DFT results

TlAgTiF7 (P21); r2SCAN+U; calculated smallest valence-to-conduction band separation at the same k-point: 0.89 eV
Sr2YSbO6 (Fm-3m, no. 225); r2SCANh; calculated smallest valence-to-conduction band separation at the same k-point: 5.54 eV; density ρ: 5.63 g cm⁻³; energy above the convex hull of competing phases: 47 meV atom⁻¹